Computed values

Q: What does PBE+D3(BJ) give for Ta2WReS8 [Pmm2] (+2% isotropic strain within the (010) plane)?
A: The longest distance from Ta to its first shell of neighbours is 2.468 Å and the strain normal to the (010) plane is -0.513 %.

Task: estimate the LDA result for a two-dimensional crystal of Bi2Se2Te (isotropic in-plane strain of -1.6%).
Answer: lowest optical phonon at the zone centre (negative if imaginary) 42.25 cm⁻¹

Task: estimate the MACE-MPA-0 (machine-learned potential) result for GaAlO3 [Cm] (-1% isotropic strain within the (010) plane).
Answer: energy relative to the unstrained cell 2.376 meV/atom and mean in-plane stress, positive in tension -3.758 GPa

Task: estimate the r2SCAN result for MgCd3Cu2O6 [P3m1] (-0.8% isotropic strain within the (0001) plane).
Answer: strain normal to the (0001) plane 0.875 %